{"compound": "a free-standing (001) film of 6 cation layers cut from polar orthorhombic (Pca21) Hf0.5Zr0.5O2", "system": "polar axis c, Hf and Zr in alternate planes, 1×2 cell, with 2 × (OH⁻ added on the positive face and H⁺ added on the negative face), doped with 2 Dy for Hf and 1 O vacancy per 53 Å² cell, dopants in the middle layers", "method": "r2SCAN+rVV10", "remark": "not checked against measurements; includes the doped film's leaving its phase; includes a move of the O vacancy to the surface", "avg. effective CN of Dy": 6.35, "average Dy bond length [Å]": 2.261, "mean Dy Bader charge [e]": 2.11, "minimum Dy–Dy separation [Å]": 3.76, "minimum Dy–oxygen vacancy separation [Å]": 7.71, "average change in host bond vectors far from the dopant sites [Å]": 0.51}